Computed values

| Formula | Case | Theory | Density of electronic states g(E) within roughly 0.2 eV on either side of the Fermi level [states/eV per atom] | Fermi velocity averaged over the Fermi surface [10⁵ m/s] |
|---|---|---|---|---|
| hcp copper | +1.5% isotropic strain within the (0001) plane | SCAN | 0.312 | 9.952 |